Calculated properties

We ran PBEsol on the band of the torsion of OH bonded to Mo (one mode per cell) at the reacting site after the step O-MoCl4* + H2O + H2O → O-MoCl3(OH)* + HCl + H2O (earlier: MoCl5 binds at O-H and loses Cl as HCl) on α-cristobalite SiO2(101) with 4.9 single silanols per nm² (1.6 nm² cell) (remark: not checked against measurements; the product may have lower forms) and found that its per-cell infrared absorption intensity for light polarized normal to the surface is 63 km/mol.
We ran PBEsol on the band of the bend of SiH bonded to three Si (2 modes per cell) at the reacting site before the step BH3(g) + H* → BH2* + H2(g) (at a surface Ge atom next to Si) on H/Si(001)-(2×1) (slab model with a cell area of 2.4 nm²) (remark: not checked against measurements; rough, from few k-points) and found that its IIR per cell (in-plane, x + y) is 570 km/mol.